Calculated properties

According to r2SCAN, IrAgF₅ [C2/c] has a density of states effective mass for electrons of 9.9 m₀, an effective conduction band density of states (300 K) of 7.8e+20 cm^-3, an energy offset of the next same-spin conduction band of 0.95 eV, a mh* of 4.6 m₀, a density of states effective mass of holes of 11 m₀ and an effective density of states for holes at room temperature of 8.7e+20 cm^-3. According to r2SCAN, Al₂Nb₃Hf₃ [Pmmm] has an imaginary dielectric function ε2 (interband only) at 3 eV of 19 and an imaginary dielectric function ε2 (interband only) at 5 eV of 8.0.